Computed values

1. ilmenite-type zinc metagermanate in R-3, rhombohedral: Boltzmann equation in r2SCAN relative coherence contribution to the lattice thermal conductivity at room temperature (BTE, r2SCAN) 4.00 %, κL anisotropy (max/min) at room temperature from the r²SCAN phonon BTE 1.49, κ_lat along the lowest-conductivity axis (T = 300 K, BTE, r²SCAN) 7.15 W/m·K, r2SCAN BTE mode-averaged phonon linewidth normalized by frequency at room temperature 1.80 %, Tr(κL)/3 (r2SCAN, T = 300 K) 9.5 W/m·K